First-principles data

formula & space group & case & theory & enthalpy of formation [eV per atom] \\
\hline
tetragonal MgCdTeSe & P4mm, tetragonal & superlattice with a 2 + 2 repeat & DFT-PBEsol & -0.67 \\